DFT results

Calculations on ZnSrBaSb2 (Cmc21) with PET-OMat-S (machine-learned potential) yield a GH of 17.57 GPa, a VRH Young's modulus of 44.44 GPa, a Poisson's ratio (Voigt–Reuss–Hill average) of 0.265, an aggregate compressional wave velocity VP of 3.282 km s⁻¹, a transverse sound velocity vt of the polycrystalline aggregate of 1.856 km s⁻¹ and a θD from elastic constants of 188.3 K.
Calculations on Al6As5Sb (P-4m2) (pressure: 3 GPa) with PBEsol yield a lowest ω_opt(Γ) (< 0 if imaginary) of 50.08 cm^-1, a Tr(κL)/3 at 300 K of 29.82 W/mK, a κph(300 K) perpendicular to the c axis of 33.68 W/mK, a phonon thermal conductivity along the c-axis at 300 K of 22.10 W/mK and an average lattice thermal conductivity of the isotopically pure crystal at 300 K of 29.99 W/mK.
Calculations on Pt6SrB2 (P6/mmm) with PBEsol yield a bulk resistivity at room temperature of 8.0 μΩ cm.
Calculations on ZrCd2O4 (Imma) with vdW-DF yield a hole conductivity effective mass (directional harmonic mean) of 1.574 mₑ.